| Crystal | Symmetry | Method | Remark | Calculated band gap [eV] | measured |
|---|---|---|---|---|---|
| orthorhombic LaMn₂SiC | Cmcm, No. 63 | r²SCAN | - | 0.00 | - |
| hexagonal Ca₇H₁₂Cl₂ | P-6, No. 174 | HSE06 | - | 4.83 | - |
| InBO2 | P41 | r²SCAN | - | 1.66 | - |
| rhombohedral K₂SrZn₂H₈ | R-3m, No. 166 | r²SCAN | - | 4.30 | - |
| triclinic AmVSiO₅ | P-1, No. 2 | r2SCAN+U | - | 0.56 | - |
| monoclinic sodium tetrachloroiodate | C2/c, No. 15 | HSE06 | - | 3.38 | - |
| monoclinic Ti₆VS₁₂ | C2/m, No. 12 | r²SCAN | - | 0.00 | - |
| triclinic Li₄FeWTe₂O₁₂ | P1, No. 1 | HSE06 | - | 0.99 | - |
| Fr2NaAsF6 | Fm-3m | HSE06 | - | 5.96 | - |
| orthorhombic TlAuPuTe₃ | Cmcm, No. 63 | HSE06 | HSE06 closes the semilocal gap, though in our runs on magnetic salts it nearly always widened so narrow a gap, so its electrons may have settled in another state | 0.00 | - |
| triclinic CaSe₄Br₆ | P-1, No. 2 | r2SCAN+rVV10 | - | 1.66 | - |
| cubic Cs₂TlIrCl₆ | Fm-3m, No. 225 | HSE06 | - | 3.18 | - |
| tetragonal CrO(PO₄) | P4/n, No. 85 | HSE06 | - | 3.37 | - |
| trigonal BaNpVO₆ | P312, No. 149 | r2SCAN+U | - | 0.96 | - |
| monoclinic Zn₃(AsO₄)₂·8H₂O | C2/m, No. 12 | GW (G₀W₀@r2SCAN) | - | 6.65 | - |
| C20H26N4O6S2 | P-1 | r2SCAN+rVV10 | - | 2.27 | - |
| orthorhombic Rb₂ZrS₄ | Pbca, No. 61 | HSE06 | - | 2.85 | - |
| tetragonal Nb₂ZnIn | I4/mmm, No. 139 | r²SCAN | - | 0.00 | - |
| trigonal K₃Li₂PbF₉ | P-3m1, No. 164 | HSE06 | - | 3.89 | - |
| orthorhombic CaAgZn | Imm2, No. 44 | r²SCAN | - | 0.00 | - |
| monoclinic La₂Mo₂C₃ | C2/m, No. 12 | r²SCAN | - | 0.00 | - |
| orthorhombic PbVO₂(SeO₃)F | Pbca, No. 61 | HSE06 | - | 4.05 | PbVO2(SeO3)F (orthorhombic): band gap 2.69 eV |
| rhombohedral RbGeAs | R3m, No. 160 | HSE06 | - | 0.69 | - |
| tetragonal ordered Mg₀.₅Cd₀.₅S | P4/mmm, No. 123 | HSE06 | - | 1.23 | - |